Computed values

compound	system	method	remark	result
the aqueous cleavage of the Si-O bond of Si(NH2)2(OH)-OSiH3 (a cluster model of silicon oxynitride) by F⁻ with NH4⁺	3 further explicit waters, etchant at 1 mol/L, its parts already together, associative path	r²SCAN-D4/SMD//B3LYP-D4	this method missed its lab check; the change with temperature is unreliable; probably overstates the barrier, as another protonated group would leave first	decadic logarithm of the Eyring–Polanyi rate per bond in s⁻¹ at 80 °C with the pre-formed etchant complex at 1 mol dm⁻³ 2.2
NH3-assisted hydrolysis of the In–O bond in the In2O3 cluster model In(OH)2(H2O)-OIn(OH)2(H2O) in aqueous solution	microsolvated by 3 additional H2O, c(etchant) = 1 mol/L, bond hydrolysis	ωB97M-V/C-PCM//B3LYP-D4	this method missed its lab check; the change with temperature is unreliable; rough, as its top isn't a saddle; the metal has fewer neighbors than in many solids, so may react far more easily than its film; the metal may hold too few waters; ωB97M-V's barriers on metals are below measured ones; forms with a further bridge, which can be much lower, were left out	log10(k_Eyring/s⁻¹) per bond at 80 °C with 1 mol/L etchant 6.1
hydrolysis of the In–P bond in the InP cluster model In(OH)2(H2O)-PH2 by H2O in aqueous solution	pure-water hydrolysis, 3 explicit water molecules added	DLPNO-CCSD(T)/CBS//B3LYP-D4 plus ωB97M-V/SMD solvation	this method missed its lab check; the metal has fewer neighbors than in many solids, so may react far more easily than its film; the metal may hold too few waters; ωB97M-V's barriers on metals are below measured ones	log10(k_Eyring/s⁻¹) per bond at 25 °C in pure water -3.7
aqueous-phase hydrolysis of the Ge-Si linkage by H3O⁺ in the GeH(SiH3)(OH)-SiH3 cluster representing SiGe	3 additional explicit water molecules, 1 M etchant, direct pathway without adduct formation	LC-ωPBE-D3(BJ)/SMD//B3LYP-D4	this method missed its lab check; the change with temperature is unreliable; a structure keeps a stray imaginary mode; probably too high, as the hydronium must stay beside the bond; ωB97M-V's barriers for Ge and SiGe are far above those from measured etch rates	log10(k_Eyring/s⁻¹) per bond at 80 °C with 1 mol/L etchant -17.4; log10(k_Eyring/s⁻¹) per bond at 160 °C with 1 mol/L etchant -13.5
wet-etch reaction in which aqueous OH⁻ breaks the Ge-Ge bond of germanium modeled as a Ge(GeH3)(OH)2-GeH3 cluster	no further explicit solvent waters, etchant at 1 M, associative pathway	r²SCAN-D4/SMD//B3LYP-D4	this method missed its lab check; the change with temperature is unreliable; with so few waters the barrier may be far off; ωB97M-V's barriers for Ge and SiGe are far above those from measured etch rates	log10(k_Eyring/s⁻¹) per bond at 80 °C with 1 mol/L etchant 6.5
SiH2(SiH3)-H cluster (silicon model) with its Si-H bond oxidized by H2O2 and NH3 in aqueous solution	stepwise oxidation mechanism, with 3 additional explicit waters, etchant as a preformed complex at 1 M	r²SCAN-D4/SMD//B3LYP-D4	this method missed its lab check; the change with temperature is unreliable	decadic logarithm of the Eyring–Polanyi rate per bond in s⁻¹ at 80 °C with the pre-formed etchant complex at 1 mol dm⁻³ 1.6
the aqueous cleavage of the Ti-N bond of TiF3-NH2 (a cluster model of the oxidised surface of a nitride of Ti) by HF	3 further explicit waters, etchant at 1 mol/L, a path on which the metal first binds the new group	DLPNO-CCSD(T)/CBS//B3LYP-D4 plus ωB97M-V/SMD solvation	this method missed its lab check; the change with temperature is unreliable; the metal has fewer neighbors than in many solids, so may react far more easily than its film; the metal may hold too few waters; ωB97M-V's barriers on metals are below measured ones	log10(k_Eyring/s⁻¹) per bond at 80 °C with 1 mol/L etchant 2.6
F⁻ attack on SiH3-OH with Si–O bond breaking in aqueous medium	3 additional explicit water molecules, 1 M etchant, associative mechanism	r²SCAN-D4/SMD//B3LYP-D4	this method missed its lab check; rough, as its top isn't a saddle	log10(k_Eyring/s⁻¹) per bond at 25 °C with 1 mol/L etchant -0.7
OH⁻ attack on a Zn(OH)(H2O)2-TeH cluster representing ZnTe with Zn–Te bond rupture in aqueous medium	microsolvated by 3 additional H2O, c(etchant) = 1 mol/L, bond hydrolysis	ωB97M-V/C-PCM//B3LYP-D4	this method missed its lab check; the change with temperature is unreliable; the metal has fewer neighbors than in many solids, so may react far more easily than its film; the metal may hold too few waters; ωB97M-V's barriers on metals are below measured ones	log10(k_Eyring/s⁻¹) per bond at 80 °C with 1 mol/L etchant 6.2
aqueous cleavage of the Ge-O bond of Ge(GeH3)2(OH)-OGeH3 (a cluster model of germanium's native oxide) by water	direct reaction in pure water with 3 more waters included explicitly, no intermediate adduct	PBE0-D3(BJ)/SMD//B3LYP-D4	this method missed its lab check; the change with temperature is unreliable	log10(k_Eyring/s⁻¹) per bond at 80 °C in pure water -2.1; log10(k_Eyring/s⁻¹) per bond at 160 °C in pure water -1.1
Si–Si bond cleavage in SiF3-Si(SiH3)(GeH3)2 (SiGe cluster model) by H2O in aqueous solution	3 additional explicit water molecules, pure water, associative mechanism	PBE0-D3(BJ)/SMD//B3LYP-D4	this method missed its lab check; the change with temperature is unreliable	log10(k_Eyring/s⁻¹) per bond at 80 °C in pure water 1.0; log10(k_Eyring/s⁻¹) per bond at 160 °C in pure water 1.6
the aqueous oxidation of the Si-H bond of Si(SiH3)3-H (a cluster model of silicon) by peracetic acid	3 further explicit waters, etchant at 1 mol/L, one-step oxidation	LC-ωPBE-D3(BJ)/SMD//B3LYP-D4	this method missed its lab check	log10(k_Eyring/s⁻¹) per bond at 25 °C with 1 mol/L etchant -15.8